VMo2S3Se3 (Cm), sheet, 1 layer | DFT (LDA) | density of states N(E) averaged over approximately E_F ± 0.2 eV 0.450 states/eV per atom